We ran MACE-MPA-0 (machine-learned potential) on tetragonal Li4 Np1 O5 in I4/m and found that its elastic stiffness c44 is 66.73 GPa, its VRH Poisson's ratio is 0.225, its longitudinal acoustic velocity (polycrystalline average) is 5.217 km s⁻¹, its v$_t$ (polycrystal) is 3.106 km s⁻¹ and its elastic Debye temperature θ$_D$ is 471.5 K.
When trigonal Al3 Cu1 Pt1 in P3m1 is calculated with EAM (force field) (remark: doubtful: it relaxed to a cell whose proportions differ from the given one's by over 8%), the elastic stiffness c44 is 21.78 GPa, the VRH Poisson's ratio is 0.431, the longitudinal acoustic velocity (polycrystalline average) is 3.819 km s⁻¹, the v$_t$ (polycrystal) is 1.329 km s⁻¹ and the elastic Debye temperature θ$_D$ is 179.3 K.
When tetragonal Ba5 Mg1 in P4/mmm is calculated with PET-MAD-S 1.6 (machine-learned potential), the elastic stiffness c44 is 8.45 GPa, the VRH Poisson's ratio is 0.191, the longitudinal acoustic velocity (polycrystalline average) is 2.240 km s⁻¹, the v$_t$ (polycrystal) is 1.385 km s⁻¹ and the elastic Debye temperature θ$_D$ is 117.9 K.
When tetragonal Ni2 Ta5 Ti1 in P$\bar{4}$m2 is calculated with PET-OMat-S (machine-learned potential), the elastic stiffness c44 is 59.06 GPa, the highest phonon frequency at q = 0 for the cell used in the calculation is 316.7 cm^-1, the VRH Poisson's ratio is 0.309, the longitudinal acoustic velocity (polycrystalline average) is 4.541 km s⁻¹, the v$_t$ (polycrystal) is 2.385 km s⁻¹ and the elastic Debye temperature θ$_D$ is 313.8 K.